Te$_5$Se$_3$ (I4/mmm, #139) by DFT (PBEsol) (remark: doubtful: the cell and its end members may not have kept one structure) => alloy formation energy referenced to the Cmmm phases of tellurium and selenium 6.896 meV per atom